DFT results

Within r²SCAN, LiAlC (P6₃mc) is found to have a calculated Kane energy at the minimum direct band gap of 8.35 eV.
Rb₂P₃ (Fmmm) was studied in r2SCAN+rVV10, where its calculated Kane energy at the minimum direct band gap equals 0.04 eV and its calculated absorption onset relative to the band gap equals 0.47 eV.
NaYSe₂ (R-3m) was studied in r2SCAN+rVV10, where its calculated Kane energy at the minimum direct band gap equals 2.48 eV.
Within r2SCAN+rVV10, Ge₂S₃ (Cmcm) is found to have a calculated Kane energy at the minimum direct band gap of 1.37 eV.
Within r²SCAN, Li₂AlO₂F (P-3m1) (gap: HSE06, wavelength: 589, thickness: 500) is found to have a calculated Kane energy at the minimum direct band gap of 8.56 eV.
SbI2Cl (Immm) (gap: HSE06, wavelength: 589, thickness: 500) was studied in r²SCAN, where its calculated Kane energy at the minimum direct band gap equals 2.11 eV.
Within r2SCAN+rVV10, Cs2As3 (Fmmm) is found to have a calculated Kane energy at the minimum direct band gap of 0.07 eV and a calculated absorption onset relative to the band gap of 0.33 eV.
paraelectric SbSI (Pnma) was studied in r²SCAN, where its calculated Kane energy at the minimum direct band gap equals 0.30 eV.
Zn4SbPI2 (I-4) (gap: G0W0, wavelength: 1550, thickness: 500) was studied in r2SCAN+rVV10, where its calculated Kane energy at the minimum direct band gap equals 6.74 eV.
Within r2SCAN+rVV10, GeAsSe (C2/m) (gap: HSE06, wavelength: 589, thickness: 500) is found to have a calculated Kane energy at the minimum direct band gap of 0.62 eV.
Na₂CuAs (Cmcm) was studied in r²SCAN, where its calculated Kane energy at the minimum direct band gap equals 0.65 eV.
KPd₂Se₃ (R-3m) was studied in r²SCAN, where its calculated Kane energy at the minimum direct band gap equals 0.48 eV.
InGa₂Se₃ (Cm) was studied in r2SCAN+rVV10, where its calculated Kane energy at the minimum direct band gap equals 2.79 eV.
Within r²SCAN, MgTi₂O₂(AsO₄)₂ (P2₁/c) is found to have a calculated Kane energy at the minimum direct band gap of 0.03 eV.
Within r²SCAN, AlSn₄Ta₃O₁₃ (P1) is found to have a calculated Kane energy at the minimum direct band gap of 1.31 eV.
GeSiHI (P3m1) was studied in r²SCAN, where its calculated Kane energy at the minimum direct band gap equals 4.34 eV and its calculated absorption onset relative to the band gap equals 0.02 eV.